Compound; Case; Theory; Remark; Result
gaseous SiH3(CH2SiMe3); name: (trimethylsilylmethyl)silane; G0W0@ωB97X-D3(BJ)//ωB97X-D3(BJ); not checked against measurements; "binding energy of occupied level 12, counted from the highest, with levels of like energy grouped 22.0 eV; binding energy of occupied level 13, counted from the highest, with levels of like energy grouped 23.2 eV"
gaseous CF3SO3H; name: trifluoromethanesulfonic acid; G0W0@ωB97X-D3(BJ)//ωB97X-D3(BJ); not checked against measurements; "binding energy of occupied level 12, counted from the highest, with levels of like energy grouped 21.4 eV; binding energy of occupied level 13, counted from the highest, with levels of like energy grouped 21.7 eV; binding energy of occupied level 14, counted from the highest, with levels of like energy grouped 23.2 eV; binding energy of occupied level 15, counted from the highest, with levels of like energy grouped 25.4 eV; binding energy of occupied level 16, counted from the highest, with levels of like energy grouped 32.9 eV; binding energy of occupied level 17, counted from the highest, with levels of like energy grouped 33.8 eV"